DFT results

At the DFT-PBEsol level, Na2MgSe2 in Ibam, #72 ([001] axis strained by +2.4%, remaining dimensions unchanged) (remark: doubtful) shows a hole effective mass m_h* harmonically averaged over directions of 0.567 m_0.
At the rev-vdW-DF2 level, HfPtS4 in P2/m (-3.6% biaxial strain in the (100) plane, other dimensions held) shows a hole effective mass m_h* harmonically averaged over directions of 0.532 m_0, a total energy per atom referenced to zero strain of 28.84 meV/atom and a mean biaxial stress (tension positive) of -6.604 GPa.
According to DFT-PBE, alpha-GaAsO4 (under biaxial strain of +3% in the (11-20) plane) (remark: doubtful) has a hole effective mass m_h* harmonically averaged over directions of 3.402 m_0.
At the DFT-PBE level, Al2AsSb in F-43m shows a hole effective mass m_h* harmonically averaged over directions of 0.192 m_0.